Calculations on a zirconium-for-calcium substitution in CaIrInGa₂Al (Pmma, orthorhombic) (substituted fraction x = 1/4) with DFT-r2SCAN yield a DOS within ~0.4 eV of E_F of 0.204 states/eV per atom.

Calculations on F substituting for N (site 1 of 2) in Ti4CN3 (Cmmm) (8.33% F) with DFT-PBEsol yield a DOS within ~0.4 eV of E_F of 0.377 states/eV per atom.

Calculations on the neutral palladium vacancy (next to 4 Cu, 4 Pd and 4 Sn) in Pd₄Cu₃Sn₂ (C2/m, monoclinic) (calculated in a cell of 36 atoms) with DFT-HSE06 yield a DOS within ~0.4 eV of E_F of 0.274 states/eV per atom.

With DFT-PBEsol, we obtain for the neutral palladium vacancy (site 1 of 4) in Pt₂Pd₈Sn (P1̄, triclinic) (calculated in a cell of 33 atoms) a DOS within ~0.4 eV of E_F of 1.126 states/eV per atom.

Calculations on a tantalum-for-yttrium substitution (3-fold site) in Y₅Ir₂Ga (Fmmm, orthorhombic) (substituted fraction x = 1/20) with SOGGA yield a DOS within ~0.4 eV of E_F of 0.946 states/eV per atom.

With DFT-r2SCAN, we obtain for a phosphorus-for-carbon substitution (site 3 of 3) in Ti₃VAl₂C₂ (P3̄m1, trigonal) (25% P substitution) a DOS within ~0.4 eV of E_F of 0.483 states/eV per atom.

Calculations on SnAgAuInBi (P3m1) with DFT-PBEsol yield a DOS within ~0.4 eV of E_F of 0.420 states/eV per atom.

Calculations on an indium-for-niobium substitution (5-fold site) in Ba₂Nb₅O₉ (P4/mmm, tetragonal) (substituted fraction x = 1/10) with r2SCAN+SOC yield a DOS within ~0.4 eV of E_F of 0.202 states/eV per atom.

Calculations on an antimony-for-zirconium substitution (12-fold site) in Zr₅Te₄ (I4/m, tetragonal) (substituted fraction x = 1/15) with r2SCAN+SOC yield a DOS within ~0.4 eV of E_F of 0.556 states/eV per atom.

Calculations on Cu₂Au₂In₅Sn₃ (Fmm2, orthorhombic) with DFT-HSE06 yield a DOS within ~0.4 eV of E_F of 0.291 states/eV per atom and a formation energy referenced to the I4̄2m phases of Au₄In₅Sn₃ and Cu₄In₅Sn₃ of 5.868 meV per atom.

Calculations on a sodium-for-nickel substitution in NiAl₂O₄ (I4₁/amd, tetragonal) (substituted fraction x = 1/4) with DFT-PBEsol yield a DOS within ~0.4 eV of E_F of 0.296 states/eV per atom, a spin polarization near the Fermi level of -99.87 %, a total magnetic moment per cell of 7 Bohr magnetons and a largest on-site spin moment of 1.702 Bohr magnetons.

Calculations on the neutral tin vacancy in Pt₅Sn (Cmmm, orthorhombic) (calculated in a cell of 36 atoms) with DFT-HSE06 yield a DOS within ~0.4 eV of E_F of 0.633 states/eV per atom.

With DFT (LDA), we obtain for a palladium-for-copper substitution in Ba₂CuO₃ (Immm, orthorhombic) (substituted fraction x = 1/5) a DOS within ~0.4 eV of E_F of 0.140 states/eV per atom.

Calculations on a gold-for-rhodium substitution in Rh₃Pt (Pm3̄m, cubic) (substituted fraction x = 1/24) with DFT-HSE06 yield a DOS within ~0.4 eV of E_F of 1.028 states/eV per atom.

With DFT-PBEsol, we obtain for Pt₂PdAl (P4/mbm, tetragonal) a DOS within ~0.4 eV of E_F of 0.624 states/eV per atom.

With optPBE-vdW, we obtain for La2Co3RuGe4 (P-4m2) a DOS within ~0.4 eV of E_F of 0.671 states/eV per atom, a spin polarization near the Fermi level of 9.54 % and a largest on-site spin moment of 0.584 Bohr magnetons.

Calculations on a titanium-for-niobium substitution in eta-Nb₃Cr₃C (substituted fraction x = 1/12) with v2-sregTM (remark: doubtful: the average over energy may be far from the value at the Fermi level itself, and can even change the other way) yield a DOS within ~0.4 eV of E_F of 0.757 states/eV per atom.

Calculations on RuNbO₄ (P4̄2₁m, tetragonal) with r2SCAN+D3(BJ)-ATM yield a DOS within ~0.4 eV of E_F of 0.351 states/eV per atom.

Calculations on a gallium-for-tin substitution in full-Heusler MnCo₂Sn (25% Ga substitution) with DFT-HSE06 yield a DOS within ~0.4 eV of E_F of 0.463 states/eV per atom, a spin polarization near the Fermi level of -53.57 %, a total magnetic moment per cell of 30.55 Bohr magnetons and a largest on-site spin moment of 4.185 Bohr magnetons.

With vdW-DF3-opt2, we obtain for Pb substituting for Ga in BaIrGa2 (P63/mmc) (1 in 16) a DOS within ~0.4 eV of E_F of 0.692 states/eV per atom.

Calculations on MgLaY (I4mm, tetragonal) with DFT-PBEsol yield a DOS within ~0.4 eV of E_F of 1.168 states/eV per atom.

With DFT-PBEsol, we obtain for a copper-for-cobalt substitution in LaCoAs₂ (C2/m, monoclinic) (substituted fraction x = 1/8) a DOS within ~0.4 eV of E_F of 0.697 states/eV per atom, a spin polarization near the Fermi level of 4.17 % and a largest on-site spin moment of 0.651 Bohr magnetons.

With DFT-r2SCAN, we obtain for a lead-for-hafnium substitution (site 2 of 2) in Hf₃Ta₂NbC₆ (P3̄m1, trigonal) (substituted fraction x = 1/9) a DOS within ~0.4 eV of E_F of 0.277 states/eV per atom.

Calculations on a neutral C vacancy (next to 3 Nb and 3 Ti) in NbTi2C3 (P-3m1) (24-atom cell) with DFT-r2SCAN yield a DOS within ~0.4 eV of E_F of 0.265 states/eV per atom.